First-principles data

rev-vdW-DF2 run on BiFeO3 (P4mm), +2.4% uniaxial strain along [110] finished: magnetic moment per atom = 0.00 Bohr magnetons per atom; vs experiment: BiFeO3 (perovskite): saturation moment per atom = 0.01 μB (in a saturating field, 5 K, weak ferromagnetism of canted antiferromagnet, epitaxial film, SQUID magnetometry)
rVV10 run on Se2 Te4 V3 (#156) finished: magnetic moment per atom = 0.33 Bohr magnetons per atom
r²SCAN run on Ba1 Ir1 O6 Pt1 (#149), +1% equibiaxial strain in (0001) finished: magnetic moment per atom = 0.33 Bohr magnetons per atom
GAM run on Cu1 Ni5 (#187) finished: magnetic moment per atom = 0.52 Bohr magnetons per atom
LDA run on VPt3Se4Te4 (P3m1), spins ferromagnetic finished: magnetic moment per atom = 0.11 Bohr magnetons per atom
GGA-PBEsol run on Co3 Ge1 (#194) finished: magnetic moment per atom = 0.74 Bohr magnetons per atom
r²SCAN run on F8 Lu1 Na1 Ni2 (#97) finished: magnetic moment per atom = 0.33 Bohr magnetons per atom
r²SCAN run on α-O, initially C2/c finished: magnetic moment per atom = 1.00 Bohr magnetons per atom
LDA run on Hf1 Ni7 (#187) finished: magnetic moment per atom = 0.15 Bohr magnetons per atom
AM05 run on Cr7 Ga1 (#139) (remark: doubtful) finished: magnetic moment per atom = 0.28 Bohr magnetons per atom
GGA-PBEsol run on Co1 In2 Sn1 (#194) (remark: doubtful) finished: magnetic moment per atom = 0.16 Bohr magnetons per atom
r²SCAN run on Co7 Cu1 (#225) finished: magnetic moment per atom = 1.61 Bohr magnetons per atom